* a-SiO2 (4.1 OH/nm²), reaction O-H* + SiH3(NiPr2) → O-SiH3* + HNiPr2 (SiH3(NiPr2) = (diisopropylamino)silane), 1.45 nm² surface unit cell: r²SCAN+rVV10 (remark: this method missed its lab check on barriers; one patch of a glass that a learned potential made; the reference surface relaxed to a lower form; the slab has a lower form) ETS − EIS, with the adsorbed state as initial state (IS) 0.22 eV, transition-state energy relative to the separated reactants -0.88 eV
* Si(100)-(2×1), with one H on each dimer atom, reaction Si-H* + SiMe3Cl → Si-Cl* + SiHMe3 (ligand's swap with surface hydrogen), 1.18 nm² cell: RPBE//r²SCAN+rVV10 (remark: not checked against measurements; the saddle covers only part of the step) surface reaction barrier from the adsorbed reactant, E_act 2.07 eV, transition-state energy relative to the separated reactants 2.36 eV, activation energy of the reverse reaction starting from the adsorbed products 1.91 eV, overall reaction barrier, maximum energy rise from any state to a subsequent state, including product desorption 2.36 eV